First-principles data

Formula; Symmetry; Theory; Absorption of a small sphere in water (400 to 700 nm) [μm²/μm³]; Absorption of a small sphere in water (700 to 1350 nm) [μm²/μm³]
YCd3; Cmcm, orthorhombic; r2SCAN; 20; 5.0